When Y2O3 (Ia-3) is measured, the band gap is 5.5 eV. We ran hybrid DFT (HSE06) on cubic Y₂O₃ and found that its calculated smallest direct band-gap energy Eg,dir is 5.68 eV.